Computed values

## hexagonal SnAg3 (space group #194)
r2SCAN, from the Fermi surface results
mean plasma frequency: 6.25 eV

## TiP-type HfP
r2SCAN, from the Fermi surface results
mean plasma frequency: 3.31 eV